Computed values

Compound, Space group, Case, Method, Remark, Result
wurtzite GaN, "P63mc, hexagonal", "S–vacancy complex (S_N–V_Ga), charge -1, spin 1/2, about C1 symmetry, nucleus: N with 3 Ga at 1.93 to 1.94 Å, with the most spin", r²SCAN on HSE06 geometries, in a test radical the isotropic part was over 25% off the all-electron value, isotropic hyperfine parameter A_iso of ¹⁴N 62.3 MHz; nitrogen-14 anisotropic hyperfine parameter (A∥ − a)/2 37.9 MHz
w-AlN, -, "Ta replacing Al (Ta_Al), charge 0, spin 1, about C3v symmetry, nucleus: N with 3 Al at 1.87 to 1.88 Å and 1 Ta at 2.21 Å, 2.21 Å from the atom with the most spin", PBEsol on HSE06 geometries, -, isotropic hyperfine parameter A_iso of ¹⁴N -2.64 MHz; nitrogen-14 anisotropic hyperfine parameter (A∥ − a)/2 -0.77 MHz; e²Qq/h (¹⁴N) 0.51 MHz; site spin magnetisation (Voronoi-cell integration) 0.089 electrons
h-BN, P63/mmc, "Al on B's site next to a vacancy of N, at the measured lattice, charge 0, spin 1/2, about C2 symmetry, nucleus: N with 3 B at 1.43 to 1.46 Å, 1.43 Å from the atom with the most spin, mean of 2 alike", DD-PBE0 on HSE06 geometries, -, isotropic hyperfine parameter A_iso of ¹⁴N 1.91 MHz; nitrogen-14 anisotropic hyperfine parameter (A∥ − a)/2 0.84 MHz; e²Qq/h (¹⁴N) -0.42 MHz; site spin magnetisation (Voronoi-cell integration) 0.004 electrons
beta-Si3N4, -, "Al–Si complex (Al_Si–Si_N), charge +1, spin 1/2, on the N site with 3 Si at a mean 1.73 Å, about C1 symmetry, nucleus: N with 2 Si at 1.68 to 1.71 Å and 1 Al at 1.79 Å, 2.67 Å from the atom with the most spin", DD-PBE0 on HSE06 geometries, this charge is never the stable one, isotropic hyperfine parameter A_iso of ¹⁴N 26.3 MHz; nitrogen-14 anisotropic hyperfine parameter (A∥ − a)/2 5.14 MHz; site spin magnetisation (Voronoi-cell integration) 0.099 electrons